Calculated properties

HfSSe (P3m1), selenium-site bromine, sublattice concentration 1/9 by r²SCAN -> calculated widest gap near the Fermi level 1.156 eV, calculated gap between filled and empty levels 0.000 eV
AgAlS2 (P3m1), Cd substituting for Al, 1 in 9 by PBE -> calculated widest gap near the Fermi level 1.340 eV, calculated gap between filled and empty levels 0.000 eV [measured: undoped AgAlS2 (chalcopyrite, I-42d): band gap = 3.13 eV]